compound	symmetry	system	method	remark	result
amorphous SiO2 with 4.1×10¹⁴ OH/cm²	-	MoO2Cl2 adsorbed on a full inhibitor layer of 1,2,4-triazole (bound by triazole + OH* → C2H2N3* + H2O; 3.4 per nm²), in-plane cell area 1.45 nm²	transition-state theory on HSE06-D3(BJ)//r2SCAN+rVV10	not checked against measurements; one patch of a glass that a learned potential made; the slab has a lower form; with estimated vibrations	molecular desorption activation energy from the local Arrhenius slope at 400 °C 1.00 eV; log10 of the rate constant for non-dissociative desorption in s⁻¹ at 250 °C 7.6; log10 of the rate constant for non-dissociative desorption in s⁻¹ at 400 °C 9.8; log10 of the rate constant for non-dissociative desorption in s⁻¹ at 550 °C 11.2
PH2 adsorbed on Si-terminated PtSi(011) (axes b < a < c)	-	-	r2SCAN+rVV10//rev-vdW-DF2	the same calculation in rev-vdW-DF2 missed its lab check	E_form using PH3 gas and H2 gas as references -1.18 eV
Pd_3 on graphene	-	unreacted adsorbed state	rev-vdW-DF2	the same calculation in r2SCAN+rVV10 missed its lab check	energy of the heaped or upright form less the flat-lying form 0.17 eV
gaseous ZnEt(OEt)	-	name: ethoxo(ethyl)zinc	ωB97X-D3(BJ)	-	Zn partial atomic charge (Hirshfeld) 0.53 e; ethyl ligand charge (Hirshfeld) -0.20 e; ethoxide ligand charge (Hirshfeld) -0.34 e
the aqueous cleavage of the Si-Cl bond of SiCl3-Cl by water	-	3 further explicit waters, in pure water, associative path	ωB97M-V/SMD//B3LYP-D4	this method missed its lab check	contribution of the gas-phase electronic energy to Δ‡G at T = 25 °C 26.2 kJ/mol; continuum solvation contribution to ΔG‡ at 25 °C -25.8 kJ/mol; zero-point energy contribution to the Gibbs free energy of activation at 25 °C 4.4 kJ/mol; thermal contribution to the activation enthalpy (excluding zero-point energy) at 25 °C 3.0 kJ/mol; -TΔS term in the Gibbs free energy barrier at 25 °C 38.4 kJ/mol
amorphous InGaZnO4 of low density (5.53 g/cm³)	-	O atom (bonded to 1 In and 3 Zn; 2.81 Å from the defect) at interstitial H (charge -1; as a hydroxyl; nearest metals Zn at 2.3 Å, Zn at 2.4 Å, Ga at 3.0 Å, In at 3.0 Å and Zn at 3.0 Å)	DFT (r2SCAN)	not checked against measurements; a learned potential made the glass; metals trap two of the electrons, and in HSE06 such forms are almost never as stable as charge +1; includes a lasting rearrangement of the glass; without the cell's charged background, about 0.2 eV higher per unit of positive charge; with the core hole its sign may differ	initial-state O 1s core-level shift (CLS) from the mean O binding energy in the defect-free film -0.36 eV; defect-induced initial-state shift in the O 1s binding energy of the same atom -0.77 eV
amorphous oxide with a metal composition of In:Ga:Zn = 10:1:1	-	hydroxyl's O at interstitial H (charge -1; with two electrons trapped on metals)	LAK ΔSCF on r2SCAN geometries	a learned potential made the glass; without the cell's charged background, about 0.2 eV higher per unit of positive charge; most sites may ionize in a larger cell; some sites aren't minima in HSE06; most sites include a lasting rearrangement of the glass; most sites are probably less stable than at charge +1	O 1s BE shift vs. the defect-free film's O mean (average of 17 sites) 1.59 eV; XPS binding-energy shift of O 1s from the oxygen average in the defect-free film (lowest value among 17 sites) 0.53 eV; maximum ΔEB(O 1s) over 17 sites, referenced to the mean for O in the defect-free film 2.33 eV; avg. ΔBE(O 1s) (4 sites bonded to 2 In, vs. mean O BE of the defect-free film) 1.32 eV; mean core-level binding-energy shift ΔEB of O 1s (3 sites bonded to 2 In and 1 Zn, zero at the O average of the defect-free film) 1.77 eV; avg. ΔBE(O 1s) (7 sites bonded to 3 In, vs. mean O BE of the defect-free film) 1.60 eV
Cl replacing Sc at the coincidence heterointerface of Al3Sc(111) and the N-terminated (111) face of TiN	-	area per solute 0.87 nm², supercell with 1:4 surface cells, rotation angle 0°, in-plane strains in TiN of -3.4% and -3.4%	DFT (PBEsol)	the same calculation in r2SCAN missed its lab check; an idealized interface, with no sites tried inside the TiN; the conductor would break within itself first	Δ(2γ_int) per solute atom in the Rice-Wang model, solute on the Al3Sc fracture surface (negative = embrittling) -1.70 eV
RuAl	No. 221	phosphorus trapped by the aluminum vacancy, 8 Ru and 6 Al around the phosphorus atom	DFT (r2SCAN)	-	Bader charge on P -0.24 e; V_Bader(P) 12.3 Å3
HNEt2 adsorbed on fluorinated monoclinic HfO2(-111), with 18.3 F per nm²	-	coverage 0.76 per nm², intact	r2SCAN+rVV10	the surface is metastable, as it has a lower form; a bond of the surface opens	Bader charge on the adsorbate (net, positive for electron loss) 0.17 e; vacuum level shift ΔE_vac due to adsorption -0.73 eV
solid Zn(C8H16NS2)2 (C8H16NS2 has SMILES CCCN(C(=S)[S-])C(C)CC)	-	molecular crystal, sp. gr. P21/c, Z_prim = 4, one ordered configuration of the disordered crystal	rev-vdW-DF2	-	dens. 1.392 g/cm³; unique-axis lattice constant 11.843 Å; lowest non-acoustic phonon frequency at the Gamma point 26 cm^-1
gas-phase reaction CrO2(OiPr)2 → CrO2H(OiPr) + Me2CO	-	-	transition-state theory on r2SCAN-D4//PBE0-D3(BJ)	not checked against measurements	lg(k∞/s⁻¹) at T = 200 °C -8.3; lg(k∞/s⁻¹) at T = 300 °C -4.4; lg(k∞/s⁻¹) at T = 400 °C -1.7
Ga(iPr)3 adsorbed on hydroxylated α-Al2O3(0001), with 15.3 bridging OH per nm²	-	adsorbed without dissociation, 0.73/nm²	HSE06-D3//r2SCAN+rVV10	not checked against measurements	electronic adsorption energy ΔE_ads, exothermic negative -1.19 eV
bare Si(100), with buckled dimers (p(2×2))	-	C atom (in CH3; bonded to 3 H, and to Si of the surface) of reacted GaMe3 (split into C2H6Ga (on Si) and CH3 (on Si)), coverage 0.85 per nm²	r2SCAN ΔSCF on r2SCAN+rVV10 geometries	not checked against measurements; other products may be lower	C 1s core-level shift (CLS) referenced to C with 3 H and one Ga as bonded neighbors in the free TMGa molecule -0.71 eV; initial-state part of the C 1s shift (relative to C bonded to 3 H and Ga in gaseous GaMe3) 1.10 eV; final-state (screening) part of the C 1s shift (relative to C bonded to 3 H and Ga in gaseous GaMe3) -1.81 eV
GaTe/α-In2Se3 heterostructure (GaSe-type monolayer on polar monolayer)	-	1×1 on 1×1 cells, the polar layer strained to fit, the polar layer's dipole towards GaSe-type GaTe, which lies on its fourfold side	optB86b-vdW	not checked against measurements	VBM energy with the top-side vacuum level set to zero -5.201 eV; CBM energy referenced to the top-surface vacuum level -4.340 eV
thermal ALD of NiSi2 on Si-terminated NiSi2(111) from Ni(iPr-dad)2, then SiCl4, then H2	-	doses: 10 Pa for 2 s then 100 Pa for 10 s then 100 Pa for 10 s, with 5 s purges, iPr-dad: 1,4-diisopropyl-1,4-diazabutadiene	a mean-field microkinetic model on rev-vdW-DF2 (worse than guessing on published processes)	this model missed its lab check; growth from the precursor alone may be false; the model has no sink for the precursor's carbon, so any that stays limits growth; no growth of NiSi2, with solid SiC favoured; that may be false, as this functional puts deposition too far uphill; not yet steady	net per-cycle Ni growth at 200 °C 0.0080 atoms/nm²; net per-cycle Si growth at 200 °C 0.00 atoms/nm²
MoP	No. 187	freestanding 3.02-nm-thick (0001)-oriented thin film, thickness 19 atomic layers, two Mo-terminated surfaces, T = 300 K, I ∥ [11-20]	PBEsol + non-self-consistent spin-orbit coupling on rescaled r2SCAN geometries	not checked against measurements	ballistic electrical conductance per unit transverse length 23.9 G₀/nm; area-specific ballistic conductance G_bal/A 0.616 ×10¹⁵ S/m²; ballistic G/A as a fraction of the bulk value 0.982; electrical conductivity normalized to the bulk value for the same constant relaxation time 0.691
gaseous Ag(C2H4)	-	name: (ethylene)silver	ωB97M-V//ωB97X-D3(BJ)	-	Ag 5s character of the added electron's orbital in the dissociated anion 99 %; ⟨r²⟩^(1/2) of the extra electron's orbital in the dissociated anion 2.3 Å
near-interface V_O, monoclinic HfO2(001) on amorphous SiO2	-	6.0 Å into the amorphous SiO2 from interface 1, total charge 0, reaction: Si-Si + H2 → Si-H + H-Si	RPBE + transition-state theory with a kT/h prefactor	one path at one site in one model; an end point may not be fully relaxed; the path dips below its start; the reactants have a lower arrangement; not checked against measurements	log10 of the forward rate constant (s⁻¹) from the ZPE-corrected barrier at 125 °C -18.2; log10 of the forward rate constant (s⁻¹) from the ZPE-corrected barrier at 400 °C -5.3
Pt in place of one Cu atom 1.8 Å below the Cu(100) surface	-	-	rev-vdW-DF2	-	vertical position of Pt above the clean surface's outermost atoms -1.68 Å; off-site displacement of Pt 0.07 Å; minimum Pt–Cu interatomic distance 2.57 Å; Pt Bader charge -0.62 e; largest atomic displacement in the host lattice 0.10 Å
amorphous In-Ga oxide (In:Ga = 3:1)	-	O atom (bonded to 3 In; to 4 In without the defect; 2.83 Å from the defect) at an O vacancy holding two H (charge +2; as one H on metal and a hydroxyl; the missing O was bonded to 1 In and 2 Ga; nearest metals In at 1.8 Å, Ga at 1.8 Å, Ga at 2.7 Å, Ga at 2.9 Å and Ga at 3.5 Å)	HSE06 on r2SCAN geometries	such values missed their lab check; a learned potential made the glass	¹⁷O C_Q 4.38 MHz
3C-SiC	No. 216	iron incorporated on the silicon sublattice, uncharged	DFT (PBEsol)	from a small supercell, whose images affect the defect strongly	Fe self-force constant (same in all directions) 21.7 eV/Å²
gaseous MnH(CO)4	-	name: tetracarbonylhydridomanganese	ωB97M-V//ωB97X-D3(BJ)	-	manganese 3d content of the orbital containing the added electron in the relaxed negative ion 43 %; carbon 2p content of the orbital containing the added electron in the relaxed negative ion 31 %; oxygen 2p content of the orbital containing the added electron in the relaxed negative ion 14 %; carbon 2s content of the orbital containing the added electron in the relaxed negative ion 4 %; excess-electron MO fraction outside the free atoms' occupied AO shells (optimized anion) 5 %; root-mean-square orbital radius r_rms of the excess electron (relaxed anion) 1.8 Å
Al(111) with 3.6 I/nm² on the terrace	-	etch step *AlI + *I → AlI2(g) (the Al is an adatom, and takes I from the terrace), 1.10 nm² slab cell	rev-vdW-DF2//r2SCAN+rVV10	not checked against measurements; other bonds change too; the open-shell product is less sure	product desorption energy 2.46 eV